DFT results

With GGA-PBE, we obtain for hcp Os a density of states within about 0.2 eV of the Fermi level of 0.599 states/eV per atom and a mean Fermi velocity of 7.708 10⁵ m/s.
With LDA, we obtain for C2 Zr3 in P63/mmc a density of states within about 0.2 eV of the Fermi level of 0.253 states/eV per atom.
Calculations on Al3 Cu1 Ni1 Pt1 in P4mm with GGA-PBEsol yield a density of states within about 0.2 eV of the Fermi level of 0.297 states/eV per atom.
Calculations on N2 Si1 Zn1 in P-6m2 with LDA yield a density of states within about 0.2 eV of the Fermi level of 0.269 states/eV per atom and a mean Fermi velocity of 5.507 10⁵ m/s.